Compound & Method & Remark & Em^[001] (Ge interstitial/interstitialcy) [eV] & Em^[1-30] (Ge interstitial/interstitialcy) [eV] \\
\hline
grain boundary diffusion of Ge along the Σ5 (310)[001] symmetric tilt grain boundary in fcc Au & PBEsol & the same calculation in r2SCAN missed its lab check; may depend on the cell's width & 0.40 & 0.70 \\